Calculated properties

formula & symmetry & method & result \\
\hline
Cs$_{4}$Rb$_{2}$O & P2$_{1}$/m & DFT-r2SCAN & transparency bandwidth above the lowest plasmon energy 11.24 eV; width of the spectral range with hyperbolic behavior 0.00 eV; C*$_{ab}$ 39; L* 52; a* (+ red, − green) 14; yellowness (b*) 36 \\
2H-tantalum disulfide & - & DFT-r2SCAN & transparency bandwidth above the lowest plasmon energy 0.73 eV; width of the spectral range with hyperbolic behavior 0.65 eV; C*$_{ab}$ 9; L* 55; a* (+ red, − green) 3; yellowness (b*) -8 \\
GaNb$_{3}$N$_{4}$ & Pm-3m & DFT-r2SCAN & transparency bandwidth above the lowest plasmon energy 0.00 eV; C*$_{ab}$ 13; L* 94; a* (+ red, − green) -3; yellowness (b*) 13; smallest principal plasma frequency ħω_p 6.10 eV \\
2H-tantalum diselenide & - & DFT-r2SCAN & transparency bandwidth above the lowest plasmon energy 0.50 eV; width of the spectral range with hyperbolic behavior 0.49 eV; C*$_{ab}$ 7; L* 59; a* (+ red, − green) -4; yellowness (b*) -5 \\
α-Sr$_{2}$VO$_{4}$ & - & DFT-r2SCAN & transparency bandwidth above the lowest plasmon energy 1.08 eV; width of the spectral range with hyperbolic behavior 0.87 eV; C*$_{ab}$ 8; L* 47; a* (+ red, − green) -8; yellowness (b*) -1 \\
cubic SrNbO$_{3}$ & - & DFT-r2SCAN & transparency bandwidth above the lowest plasmon energy 0.52 eV; width of the spectral range with hyperbolic behavior 0.00 eV; C*$_{ab}$ 86; L* 67; a* (+ red, − green) 47; yellowness (b*) 71 \\
Ba$_{4}$Te$_{2}$I$_{3}$ & P-3m1 & DFT-r2SCAN & transparency bandwidth above the lowest plasmon energy 2.08 eV; width of the spectral range with hyperbolic behavior 0.37 eV; C*$_{ab}$ 9; L* 38; a* (+ red, − green) -2; yellowness (b*) -9 \\
C1b MnPtSn & - & DFT-r2SCAN & transparency bandwidth above the lowest plasmon energy 0.00 eV; width of the spectral range with hyperbolic behavior 0.00 eV; C*$_{ab}$ 13; L* 63; a* (+ red, − green) -6; yellowness (b*) -11 \\